Computed values

When Cs₂MoI₆ (#164) is calculated with r²SCAN, the enthalpy of formation is -1.14 eV/atom.
When ZrGaSn₂ (#139) is calculated with OFR2 (remark: doubtful: it includes the strain energy of another functional's geometry), the enthalpy of formation is -0.22 eV/atom.
When CuRu₄ (#12) is calculated with LDA (remark: doubtful: it includes the strain energy of another functional's geometry), the enthalpy of formation is 0.23 eV/atom.
When Y₂InGaC₂O₂ (#156) (2 + 2 superlattice) is calculated with SCAN (remark: doubtful: it includes the strain energy of another functional's geometry), the enthalpy of formation is -1.44 eV/atom.
When Sr3Ca3SeTeS4 (P1) (1 + 1 superlattice) is calculated with PBEsol, the enthalpy of formation is -2.05 eV/atom.
When L12 TiCo₃ (#221) is calculated with r2SCAN+rVV10 (remark: doubtful), the enthalpy of formation is -0.19 eV/atom.
When CuAlTe2 (I-42d) is calculated with LDA (remark: doubtful: it includes the strain energy of another functional's geometry), the enthalpy of formation is -0.21 eV/atom.
We ran PET-MAD-S 1.6 (machine-learned potential) on Zr4Ta2BiSb (P4/mmm) (1 + 1 superlattice) and found that its enthalpy of formation is -0.28 eV/atom.